Zr2Zn3Al intermetallic (Pmm2, No. 25)
functional: SevenNet-0 (machine-learned potential)
formation energy: -0.36 eV/atom

Ta5Mo intermetallic (P-3m1, No. 164)
functional: HSE03
bulk modulus: 214 GPa

Lu3Zn2Ga intermetallic (P4/mmm, No. 123)
functional: DFT (r2SCAN)
formation energy: -0.47 eV/atom

CaMgPH (P4/nmm, No. 129)
functional: DFT (r2SCAN)
lowest optical phonon at the zone centre (negative if imaginary): 84.15 cm⁻¹

AgTlSnClF5 (P1, No. 1)
functional: DFT (r2SCAN)
calculated band gap: 3.29 eV

Ga5P4As (R3m)
functional: SevenNet-0 (machine-learned potential)
bulk modulus: 70 GPa

Y2InSi (Amm2)
functional: PET-OMAD-S (machine-learned potential)
shear modulus (Hill average): 42.72 GPa
Young's modulus (Hill average): 106.8 GPa
Poisson's ratio (Hill average): 0.251
longitudinal speed of sound in a polycrystal: 4.826 km/s
transverse speed of sound in a polycrystal: 2.785 km/s
elastic Debye temperature: 318.4 K

ordered Ga0.375Al0.625Sb (R3m, No. 160)
functional: DFT (r2SCAN)
lowest optical phonon at the zone centre (negative if imaginary): 26.02 cm⁻¹
mean lattice thermal conductivity at 300 K: 34.92 W/(m K)
lattice thermal conductivity across the c axis at 300 K: 38.35 W/(m K)
lattice thermal conductivity along the c axis at 300 K: 28.07 W/(m K)
mean lattice thermal conductivity at 300 K with a single isotope of each element: 35.70 W/(m K)

MoCrN (molybdenum chromium nitride) (P4/nmm, No. 129)
functional: RPA@r2SCAN
formation energy: -0.27 eV/atom

LaPdGaSn intermetallic (R3m, No. 160)
functional: DFT (r2SCAN)
resistivity from phonons at 300 K (in the basal plane): 24.96 μΩ cm
resistivity from phonons at 300 K (along c): 41.54 μΩ cm
electron-phonon coupling constant λ: 0.413
electrons' mean free path at 300 K: 6.409 nm

Cd2Mg5Te7 (cadmium magnesium telluride) (R3m, No. 160)
functional: DFT (LDA)
volume: 33.2 Å³/atom

YScIn (P4/nmm)
functional: hybrid DFT (HSE06)
calculated band gap: 0.00 eV